First-principles data

Q: What does DFT-LDA give for tetragonal V₂Pd₃ (space group I4/mmm)?
A: The atomic volume is 13.5 Å^3/atom.

Q: What does r2SCAN meta-GGA give for tetragonal ScZr₂Mg (space group I4̄m2)?
A: The atomic volume is 22.8 Å^3/atom.

Task: estimate the HSE06+D3(BJ) result for rhombohedral HfSn₂S₆ (space group R3̄) (under 1.5 GPa).
Answer: atomic volume 21.1 Å^3/atom

Q: What does revTPSS give for Zr2AgIn (space group Cmmm)?
A: The atomic volume is 20.4 Å^3/atom.

Q: What does r²SCAN+rVV10 give for cubic RuCu₂Al (space group F4̄3m)?
A: The atomic volume is 12.4 Å^3/atom.

Task: estimate the MACE-MPA-0 (machine-learned potential) result for cubic ZrPtNi₄ (space group F4̄3m).
Answer: atomic volume 13.2 Å^3/atom

Q: What does DFT (PBEsol) give for MoFe2Al (space group Fm-3m) (remark: not the ground state)?
A: The atomic volume is 12.1 Å^3/atom.

Q: What does HISS give for BaAlGaTe4 (space group P-42m)?
A: The atomic volume is 35.4 Å^3/atom.

Q: What does r²SCAN-L give for WCo2Ni (space group P4/mmm)?
A: The atomic volume is 11.6 Å^3/atom.

Task: estimate the MACE-MPA-0 (machine-learned potential) result for trigonal Cu₂AlSi₂ (space group P3̄m1).
Answer: atomic volume 14.9 Å^3/atom

Task: estimate the GFN1-xTB (tight binding) result for hexagonal Ru₇Pt (space group P6̄m2).
Answer: atomic volume 14.7 Å^3/atom

Q: What does LAK give for trigonal ordered Sc₀.₂₅In₀.₅Ga₀.₂₅N (space group P3m1)?
A: The atomic volume is 14.8 Å^3/atom.

Q: What does SevenNet-l3i5+D3(BJ) (machine-learned potential) give for Zr2SnS6 (space group C2/m)?
A: The atomic volume is 22.1 Å^3/atom.

Task: estimate the HSE12s result for tetragonal ordered PdNi₂Zn₀.₅Cd₂.₅ (space group I4/mmm) (under 1.5 GPa).
Answer: atomic volume 14.9 Å^3/atom

Q: What does r2SCAN meta-GGA give for Al3GaC2O2 (space group Fmm2) (+0.8% uniaxial strain along [010])?
A: The atomic volume is 11.5 Å^3/atom.

Q: What does r2SCAN meta-GGA give for trigonal Ga₃N₂As (space group P3m1) (biaxially strained by -1% in the (101̄0) plane)?
A: The atomic volume is 14.5 Å^3/atom.